(101) surface of α-cristobalite SiO2 bearing 2.4 trimethylsiloxy and 2.4 OH groups per square nanometer, C atom (bonded to 3 H and Al; one of 2 alike) of intact adsorbed AlMe2(OiPr), 0.61 nm⁻² coverage by r2SCAN ΔSCF on r2SCAN+rVV10 geometries (remark: its lab check passed, but had no case like this; one of several forms of this termination) -> EB(C 1s) (adsorbate-free surface E_vac = 0, calibrated to one experimental line) 287.49 eV